Calculated properties

Crystal  Symmetry  Case  Functional  Remark  Result
4H-SiC  P63mc  vacancy of C next to a vacancy of C, in its lowest form at each charge  HSE06  not checked against measurements  defect relaxation volume for q = 0 -2.4 Å³; rate of change of formation energy with (001) in-plane biaxial tensile strain at charge 0 112 meV/%; lowest slope of formation energy vs. tensile strain among defect orientations, uniaxial stress along [100], charge 0 -92 meV/%; maximum ∂E_form/∂ε over orientations, uniaxial tension along [100] with lateral relaxation, charge state 0 189 meV/%
sapphire (Al₂O₃)  -  complex formed by a Si substitutional on Al and interstitial O (Si_Al–Oᵢ), lowest-energy configuration for each charge state  HSE06  not checked against measurements  relaxation volume (charge state -3, electron reservoir at the VBM) 21.2 Å³; defect relaxation volume in charge state -3 at E_F = E_CBM -3.5 Å³; gradient of formation energy against tensile biaxial strain, (001) plane, charge -3, p-type limit (E_F at VBM) -940 meV/%; strain derivative of the defect formation energy for uniaxial stress along [100] (tensile strain positive), charge state -3, E_F at the VBM, minimum over defect orientations -334 meV/%; maximum strain derivative of the defect formation energy over orientations, uniaxial tension along [100], charge state -3, Fermi level at the VBM -322 meV/%